Computed values

Q: What does DFT-r2SCAN give for Ce-doped antipolar orthorhombic Pbca ZrO2 with 6.25% of the cation sites occupied by Ce (in-plane cell vectors of the polar phase's (001) plane scaled by +1% biaxial strain, own orientation of lowest energy, one special quasi-random Zr30Ce2O64 cell) (remark: not checked against measurements)?
A: The shortest lattice parameter of the pseudocubic cell is 5.034 Å, the pseudocubic lattice parameter bpc, with apc ≤ bpc ≤ cpc is 5.149 Å and the longest pseudocubic lattice constant is 5.358 Å.

Task: estimate the DFT-HSE06 result for the B_Si defect in zinc-blende GeSi (remark: not checked against measurements).
Answer: max. stable charge state q 0.00 e and lowest stable defect charge state -1 e

Task: estimate the ωB97M-V//ωB97X-D3(BJ) result for the gas-phase dissociation Mo(CO)(PMe3)⁺ → Mo(CO)⁺ + PMe3 (remark: not checked against measurements; far from the other functionals).
Answer: energy of dissociation at 0 K 2.35 eV

Task: estimate the DFT-HSE06 result for interstitial chlorine in amorphous In2O3 (at a site where it rests at charge -1 as a chloride ion, with Cl bonded to In at 2.67 Å, In at 2.84 Å, In at 2.87 Å, In at 2.88 Å, Fermi level at the conduction band minimum, against ½Cl2) (remark: a learned potential made the glass; not checked against measurements; one site in one model).
Answer: formation energy at charge -1 -0.33 eV

Q: What does harmonic transition-state theory on r²SCAN+rVV10//rev-vdW-DF2 give for CH3C(CH)CH3* → CH3C(C)CH3* + H* on Ru(10-15) (remark: the same calculation in rev-vdW-DF2 missed its lab check on barriers)?
A: The log10 of the forward rate coefficient in s⁻¹ at 200 °C is 10.7, the log10 of the forward rate coefficient in s⁻¹ at 300 °C is 11.1, the log10 of the forward rate coefficient in s⁻¹ at 400 °C is 11.4 and the log10 of the backward rate constant in site⁻¹ s⁻¹ at 300 °C and unit coverages is 4.1.

Q: What does ωB97M-V//ωB97X-D3(BJ) give for the gas-phase dissociative electron attachment e⁻ + PhEt → C8H9 (SMILES C[CH]c1ccccc1) + H⁻ (parent molecule: ethylbenzene) (remark: not checked against measurements)?
A: The thermochemical threshold at 0 K is 2.94 eV.

Q: What does r²SCAN+rVV10 give for the band of the Si-H stretch of SiH bonded to Ge and two Si (one mode per cell) at the reacting site after the step H* + H* → H2(g) (with one atom from each of two neighbouring top atoms that aren't dimerised (SiH-H and GeH-H); each site atom also has an outer H) on Si(001)-(2×1) surface covered with adsorbed hydrogen (cell area 2.4 nm²) (remark: the product may have lower forms)?
A: The average length of the bonds undergoing the stretching vibration is 1.492 Å and the Cartesian interatomic force constant along the bond is 16.2 eV/Å².

Task: estimate the PBEsol + transition-state theory with r²SCAN vibrations result for titanium disilicide (TiSi2) (Fddd, orthorhombic) (Ti-rich by 0.2 at.%, a < b < c) (remark: the same calculation in r2SCAN missed its lab check on diffusion in compounds; leaves out a mechanism that could be faster; a lower path may exist).
Answer: Ea of the net-transport (non-tracer) diffusivity of Si along a at 300 °C 2.38 eV, log₁₀ of the a-axis Si diffusivity for net mass transport (not the tracer diffusivity) in cm²/s at 100 °C -34.0, log₁₀ of the a-axis Si diffusivity for net mass transport (not the tracer diffusivity) in cm²/s at 300 °C -22.8 and log₁₀ of the a-axis Si diffusivity for net mass transport (not the tracer diffusivity) in cm²/s at 400 °C -19.7